Calculated properties

| crystal | symmetry | theory | result |
|---|---|---|---|
| MgSc$_{4}$Y$_{5}$ | #10 | DFT (r2SCAN) | volume 29.0 Å³/atom |
| BaPaS$_{3}$ | #62 | r²SCAN+rVV10 | ΔE$_{hull}$ 12 meV/atom; energy of cohesion 5.84 eV per atom; mass per unit volume 5.38 g/cc; formation energy with SOC -2.174 eV per atom |